When the dissociation of adsorbed SiHF2 into adsorbed SiF2 and H on the Co/Si-terminated CoSi(100) surface is calculated with RPBE//rev-vdW-DF2 (remark: not checked against measurements), the ΔE_rxn (species adsorbed separately) is 0.09 eV.

When Ru(chd) adsorbed on Ru(0001) precovered with 7.5 CO per nm² (1.59 nm² cell, chd: 1,3-cyclohexadiene) is calculated with optB88-vdW//rev-vdW-DF2 (remark: the same calculation in rev-vdW-DF2 missed its lab check on clean surfaces; the clean surface's cell may differ in width), the ΔΔE_ads vs. clean surface (positive = weaker binding) is 0.23 eV.

When the L12 Al3Sc(111) / 7 atomic planes of N-terminated rock-salt TiN(111) / L12 Al3Sc(111) junction (stack order bottom-up, domain matching of 1:4:1 surface cells, strains within 2.3%, close-packed directions coincident, electrodes aligned) is calculated with r2SCAN (remark: this method missed its lab check; an idealized interface), the work of adhesion at the upper TiN/Al3Sc interface is 4.51 J/m².

We ran HSE06 on O-site C neighboring a vacant O site in monoclinic HfO2 (charge +1, spin 1/2, on the O site with 4 Hf at a mean 2.20 Å and the O site with 3 Hf at a mean 2.08 Å, about C1 symmetry, nucleus: O with 3 Hf at 2.01 to 2.17 Å, 3.03 Å from the atom with the most spin) (remark: this charge is never the stable one) and found that its ¹⁷O principal hyperfine coupling constant (smallest in magnitude) is -0.69 MHz, its ¹⁷O HFC principal value A_ii (second largest in magnitude) is -0.82 MHz, its oxygen-17 hyperfine interaction tensor eigenvalue farthest from zero is -11.5 MHz and its core contribution to the ¹⁷O Fermi contact term is 2.90 MHz.

We ran rev-vdW-DF2//PBE0-D3(BJ) on the gas-phase reaction Ru(EtCp)(dmpd) → Ru(EtCp) + dmpd (dmpd: 2,4-dimethylpentadienyl) (remark: not checked against measurements) and found that its enthalpy of reaction at 298 K is 508.4 kJ/mol.

We ran r2SCAN+rVV10 on hexafluoroacetylacetone (enol) adsorbed on bare NiSi(010), in the setting Pnma, whose b is the shortest axis (non-dissociative adsorption, θ = 0.89 nm⁻²) (remark: the thin slab distorts; the surface is metastable, as it has a lower form) and found that its net QTAIM charge of the adsorbate is -1.90 e and its work function change upon adsorption is 0.16 eV.

When Ta migration by the interstitial mechanism in TiN in Fm-3m is calculated with optB86b-vdW on r2SCAN geometries (remark: not checked against measurements; a lower path may be missing), the migration barrier in all three dimensions is 2.53 eV and the dissolution energy of Ta at the rate-limiting saddle point (reference: bulk tantalum) is 12.45 eV.

When Cl_O in amorphous In-Ga-Zn-O (In:Ga:Zn = 1:1:4) (O site, original bond lengths 1.84 Å (Ga), 1.99 Å (Zn), 2.18 Å (In), 2.25 Å (Zn)) is calculated with HISS (remark: a learned potential made the glass; not checked against measurements; one site in one model), the E_CBM - E(+1/-1) is -0.15 eV.